1. free-standing ZrO2 slab (parent phase: monoclinic P21/c, orientation: (-111), cation layers: 6), bare, defects per 44 Å²: 2 Nd on Zr and 1 V_O, dopant position: cation layer 1 (surface): PBEsol on r²SCAN+rVV10 geometries (remark: not checked against measurements) solution energy (taking up hexagonal Nd2O3 and giving off monoclinic ZrO2) -0.455 eV per Nd, change on doping in the vacuum-level step (face near the dopants minus far face) -1.25 eV